DFT results

Q: What does DD-r2SCAN give for Au on Zr's site in monoclinic ZrO2 (P21/c) (net spin 0 μB at charge -1 and 1 μB at charge -2)?
A: The ΔQ (-1/-2) is 2.31 amu^½ Å and the peak atomic displacement for the -1/-2 charge-state pair is 0.17 Å.

Task: estimate the HSE06 hybrid DFT result for a C-on-O substitution (CO) in B4 zinc monoxide (net spin 2 μB at charge 0 and 1 μB at charge -1).
Answer: ΔQ (0/-1) 2.82 amu^½ Å and peak atomic displacement for the 0/-1 charge-state pair 0.14 Å

Task: estimate the DD-r2SCAN result for a Mg-on-Ga substitution complexed with a vacancy on the Ga sublattice (MgGa–VGa) in wurtzite gallium mononitride (net spin 1 μB at charge +1 and 0 μB at charge 0).
Answer: ΔQ (+1/0) 1.87 amu^½ Å and peak atomic displacement for the +1/0 charge-state pair 0.13 Å

Q: What does HSE06 hybrid DFT give for a La-on-Zr substitution (LaZr) in ordered Hf0.5Zr0.5O2 (Pc) (net spin 1 μB at charge 0 and 0 μB at charge -1) (remark: the same atoms are lower as another defect)?
A: The ΔQ (0/-1) is 2.90 amu^½ Å and the peak atomic displacement for the 0/-1 charge-state pair is 0.24 Å.

Task: estimate the DD-r2SCAN result for an O-on-N substitution complexed with a vacancy on the N sublattice (ON–VN) in β-trisilicon tetranitride (on the N site with 3 Si neighbours at a mean 1.73 Å and the N site with 3 Si neighbours at a mean 1.74 Å, net spin 0 μB at charge +2 and 1 μB at charge +1, in a metastable form at charge +1) (remark: one charge is never the lowest (negative U); the pair isn't bound at some charges).
Answer: ΔQ (+2/+1) 1.88 amu^½ Å and peak atomic displacement for the +2/+1 charge-state pair 0.18 Å

Task: estimate the HISS result for Mg on Si's site in 3C-SiC (F-43m) (net spin 1 μB at charge -1 and 0 μB at charge -2).
Answer: ΔQ (-1/-2) 0.88 amu^½ Å and peak atomic displacement for the -1/-2 charge-state pair 0.09 Å

Q: What does HSE06 hybrid DFT give for a Sn-on-Ga substitution complexed with a vacancy on the Zn sublattice (SnGa–VZn) in indium gallium zinc oxide (InGaZnO4) (P2/m) (with its cations ordered, net spin 1 μB at charge +2 and 0 μB at charge +1) (remark: one charge is never the lowest (negative U))?
A: The ΔQ (+2/+1) is 3.15 amu^½ Å and the peak atomic displacement for the +2/+1 charge-state pair is 0.27 Å.

Task: estimate the r2SCAN meta-GGA result for substitutional Ga complexed with a Fe interstitial defect (Ga_Si–Fe_i) in c-elemental silicon (net spin 4 μB at charge +1 and 3 μB at charge 0).
Answer: ΔQ (+1/0) 1.34 amu^½ Å and peak atomic displacement for the +1/0 charge-state pair 0.14 Å

Task: estimate the HSE06 hybrid DFT result for an O vacancy near the interface of SiO2 on GaN(1-100) (3.9 Å into the amorphous SiO2 from interface 1, at a site bonded to 2 Si) (remark: one site in one model; a metastable level; this method missed its lab check; includes rebonding).
Answer: ΔQ (+2/+1) 9.6 amu^½ Å

Q: What does HSE06 hybrid DFT give for an O vacancy near the interface of Al2O3 on Ga-terminated GaAs(001) (4.7 Å into the amorphous Al2O3 from interface 2, the lower cation-terminated (001) face of GaAs against Al2O3, at a site bonded to 4 Al) (remark: one site in one model; a metastable level; this method missed its lab check; includes rebonding)?
A: The ΔQ (+1/0) is 10.1 amu^½ Å.

Q: What does HSE06 hybrid DFT give for interstitial H near the interface of monoclinic ZrO2(001) on amorphous SiO2 (1.5 Å into the amorphous SiO2 from interface 1, bonded to 1 O at charge +1, bonded to 1 Si at charge -1) (remark: one site in one model; includes a wider rearrangement of the stack; not converged with the cell's size; its depth differs with its charge; this method missed its lab check; includes rebonding)?
A: The ΔQ (+1/-1) is 24.3 amu^½ Å.

Task: estimate the r2SCAN meta-GGA result for Se on O's site in beta-Ga2O3 (C2/m) (on the O site with 4 Ga neighbours at a mean 2.01 Å, net spin 0 μB at charge +6 and 1 μB at charge +5) (remark: it has rearranged away from the named sites; one charge is never the lowest (negative U); an unsure charge correction).
Answer: ΔQ (+6/+5) 3.78 amu^½ Å and peak atomic displacement for the +6/+5 charge-state pair 0.28 Å

Q: What does HISS give for Bi on Ge's site next to P on Ge's site in diamond-cubic Ge (Fd-3m) (net spin 1 μB at charge +1 and 0 μB at charge 0) (remark: one charge is never the lowest (negative U); it has rearranged away from the named sites)?
A: The ΔQ (+1/0) is 6.03 amu^½ Å and the peak atomic displacement for the +1/0 charge-state pair is 0.76 Å.

Task: estimate the HSE06 hybrid DFT result for an O vacancy near the interface of a HfO2 and SiO2 bilayer on Si(110), HfO2 outermost (0.3 Å into the amorphous SiO2 from interface 2, the first interface of SiO2 with HfO2, at a site bonded to 1 Hf + 1 Si) (remark: one site in one model; a metastable level; includes a wider rearrangement of the stack; this method missed its lab check; includes rebonding).
Answer: ΔQ (+1/0) 20.7 amu^½ Å

Task: estimate the HSE06 hybrid DFT result for interstitial O near the interface of Al2O3 on cation-terminated In0.5Ga0.5As(001) (0.8 Å into the In0.5Ga0.5As from interface 2, the lower cation-terminated (001) face of In0.5Ga0.5As against Al2O3, bonded to 1 As + 1 In at charge 0, bonded to 1 Ga + 2 In at charge -2) (remark: one site in one model; one charge is only metastable; this method missed its lab check; includes rebonding).
Answer: ΔQ (0/-1) 21.7 amu^½ Å

Task: estimate the DD-r2SCAN result for an Au-on-Al substitution (AuAl) in wurtzite aluminium nitride (net spin 2 μB at charge 0 and 1 μB at charge -1).
Answer: ΔQ (0/-1) 2.00 amu^½ Å and peak atomic displacement for the 0/-1 charge-state pair 0.12 Å

Q: What does HSE06 hybrid DFT give for interstitial oxygen near the interface between amorphous HfO2 and the underlying amorphous In3GaZn2O8 (4.3 Å into the amorphous In3GaZn2O8 from interface 2, bonded to 1 In + 2 O at charge +2, bonded to 3 In + 1 Zn at charge -2) (remark: one site in one model; the glass itself may hold the carrier; includes a wider rearrangement of the stack; not converged with the cell's size; this method missed its lab check; includes rebonding)?
A: The ΔQ (0/-2) is 22.3 amu^½ Å.

Task: estimate the HISS result for Tc on Ti's site in rutile TiO2 (P42/mnm) (net spin 2 μB at charge +1 and 3 μB at charge 0) (remark: depends on the cell's size).
Answer: ΔQ (+1/0) 2.02 amu^½ Å and peak atomic displacement for the +1/0 charge-state pair 0.11 Å

Task: estimate the HSE06 hybrid DFT result for a single arsenic vacancy near the interface of fully strained In0.5Al0.5As on (001)-oriented In0.5Ga0.5As (3.7 Å into the In0.5Ga0.5As from interface 1, at a site bonded to 2 Ga + 2 In) (remark: one site in one model; one charge is only metastable; not converged with the cell's size; this method missed its lab check; includes rebonding).
Answer: ΔQ (+1/-1) 11.9 amu^½ Å

Q: What does DD-r2SCAN give for a Ti-on-Hf substitution complexed with a N interstitial defect (Ti_Hf–N_i) in monoclinic hafnium(IV) oxide (P21/c) (net spin 1 μB at charge -2 and 0 μB at charge -3, in a metastable form at charge -2) (remark: one charge is never the lowest (negative U); the same atoms are lower as another defect)?
A: The ΔQ (-2/-3) is 5.62 amu^½ Å and the peak atomic displacement for the -2/-3 charge-state pair is 0.38 Å.

Task: estimate the HSE06 hybrid DFT result for an O vacancy near the interface of HfO2 on Ge(001) (0.4 Å into the amorphous HfO2 from interface 1, the upper (001) face of Ge against HfO2, at a site bonded to 2 Ge + 1 Hf) (remark: one site in one model; one charge is only metastable; includes a wider rearrangement of the stack; the carrier is trapped on other atoms nearby; this method missed its lab check; includes rebonding).
Answer: ΔQ (+1/0) 36.9 amu^½ Å

Task: estimate the HSE06 hybrid DFT result for interstitial indium near the interface between amorphous Al2O3 and the underlying amorphous InGa3Zn2O8 (5.7 Å into the amorphous InGa3Zn2O8 from interface 2, bonded to 6 O at charge +3, bonded to 1 In + 3 O at charge +1) (remark: one site in one model; one charge is only metastable; the glass itself may hold the carrier; not converged with the cell's size; this method missed its lab check; includes rebonding).
Answer: ΔQ (+3/+1) 22.4 amu^½ Å

Task: estimate the HSE06 hybrid DFT result for an As vacancy near the interface of HfO2 on In-terminated InAs(001) (8.1 Å into the InAs from interface 1, the upper cation-terminated (001) face of InAs against HfO2, at a site bonded to 4 In) (remark: one site in one model; one charge is only metastable; includes a wider rearrangement of the stack; not converged with the cell's size; this method missed its lab check; includes rebonding).
Answer: ΔQ (-1/-3) 21.0 amu^½ Å

Q: What does HSE06 hybrid DFT give for interstitial oxygen near the interface between amorphous HfO2 and the underlying amorphous In2O3 (0.3 Å into the amorphous HfO2 from interface 2, bonded to 1 Hf + 2 O at charge +2, bonded to 3 Hf at charge -2) (remark: one site in one model; a metastable level; this method missed its lab check; includes rebonding)?
A: The ΔQ (+2/+1) is 12.7 amu^½ Å.